Simulation summary

BEEF-vdW predicts that the (100) MgPd2Pt5 surface (I4/mmm, tetragonal) (film 9.7 angstroms in thickness) has a WF of 5.3 eV.
hybrid DFT (HSE06) gives the (100) CHf5N4 surface (C2/m, monoclinic) (film 13.9 angstroms in thickness) a WF of 3.9 eV.
hybrid DFT (HSE06) predicts that the (110) Al4CoCu3 surface (P4/mmm, tetragonal) (film 8.2 angstroms in thickness) (remark: doubtful) has a WF of 4.6 eV.
hybrid DFT (HSE06) predicts that the (100) surface of Fe7Si (I4/mmm) (3.9 Å film) has a WF of 4.6 eV.
GAM gives a thin (110)-oriented layer of IrTaTi2 (roughly 9 Å in thickness, outermost Ir sites occupied by Rh) a WF of 4.1 eV.
DFT (PBEsol) predicts that the (10-10) KTe2Y surface (R-3m, rhombohedral) (film 12.8 angstroms in thickness) has a WF of 4.0 eV.
AM05 predicts that the (10-10) CuInLa surface (P-62m, hexagonal) (film 12.9 angstroms in thickness) has a WF of 2.1 eV.
hybrid DFT (HSE06) predicts that the (001) CoPdY4 surface (C2/c, monoclinic) (film 10.2 angstroms in thickness) has a WF of 3.0 eV.
hybrid DFT (HSE06) predicts that the (110) InSe4Sn3 surface (P4/mmm, tetragonal) (film 11.8 angstroms in thickness) (remark: doubtful) has a WF of 4.1 eV.
DFT (PBEsol) predicts that the (110) surface of Ca3ZrPd4 (P4/mmm) (4.8 Å film) has a WF of 3.1 eV.
rev-vdW-DF2 gives the (101) surface of Rh2Pt (I4/mmm) (10.5 Å film) a WF of 5.2 eV.
MS-B86bl gives the (0001) Cu2Ni surface (P-3m1, trigonal) (film 12.2 angstroms in thickness) (remark: doubtful) a WF of 4.8 eV.
DFT (LDA) predicts that the (11-20) Al2PtSr surface (R-3m, rhombohedral) (film 10.8 angstroms in thickness) has a WF of 3.4 eV.
In the lab, TaB2 (P6/mmm) shows a work function of 4.09 eV (298 K). DFT (r2SCAN) predicts that the (11-20) AlB2-type tantalum diboride surface (film 6.2 angstroms in thickness) has a WF of 4.8 eV.
HSEsol gives the (110) La4Mg3Y surface (P4/mmm, tetragonal) (film 13.6 angstroms in thickness) a WF of 3.0 eV.
r2SCAN+D3(BJ) gives a sheet of Li2HOCl (P4mm) (3 layers) (remark: doubtful) a WF of 8.9 eV.
hybrid DFT (HSE06) predicts that a thin (010)-oriented layer of Nb5Ni (≈13-Å-thick layer, film plane {110} in the underlying cubic frame, outermost Nb exchanged for Ti) has a WF of 4.4 eV.
DFT (LDA) gives substitutional arsenic on the selenium site (next to 3 Al) in a sheet of AlInSe3 (x_As = 8.33%) (remark: doubtful) a WF of 6.4 eV.
HSE12s predicts that the (110) IrNb8 surface (I4/mmm, tetragonal) (film 13.7 angstroms in thickness) has a WF of 4.6 eV.
hybrid DFT (HSE06) gives the (100) IrMgZn2 surface (I4/mmm, tetragonal) (film 7.6 angstroms in thickness) a WF of 4.1 eV.
DFT (r2SCAN) gives the (11-20) S2Sc3 surface (R-3m, rhombohedral) (film 7.1 angstroms in thickness) a WF of 3.1 eV.
HSE12s gives a (0001) film of CrAl3 (about 9 Å thick) (remark: doubtful) a WF of 4.2 eV.
hybrid DFT (HSE06) predicts that the (110) AlY2Zn surface (Fm-3m, cubic) (film 12.6 angstroms in thickness) has a WF of 3.7 eV.
DFT (PBEsol) gives the (110) Al3Ni2Ta surface (P4/mmm, tetragonal) (film 6.1 angstroms in thickness) a WF of 4.6 eV.
MGGAC predicts that the (100) Ir4Ru surface (I4/m, tetragonal) (film 12.1 angstroms in thickness) has a WF of 5.0 eV.
DFT (r2SCAN) gives the (010) surface of V4Ni2P3 (Amm2) (20.9 Å film) a WF of 4.1 eV.
DFT (LDA) gives a sheet of Zr3TaSe8 (R-3m) (2 layers) a WF of 5.3 eV.
DFT (LDA) gives the (001) surface of NiSbTe (P213) (9.4 Å film) a WF of 4.7 eV.
HISS gives the (10-10) As2MnSc6 surface (P-62m, hexagonal) (film 12.5 angstroms in thickness) a WF of 2.8 eV.
EV93 gives the (100) ordered InP0.6As0.4 surface (C2, monoclinic) (film 4.7 angstroms in thickness) a WF of 3.8 eV.
DFT (LDA) gives the (010) Ca2PPt surface (Amm2, orthorhombic) (film 6.4 angstroms in thickness) a WF of 3.2 eV.
DFT (PBEsol) predicts that a (101) film of Ta4FeRh (about 8 Å thick) has a WF of 4.4 eV.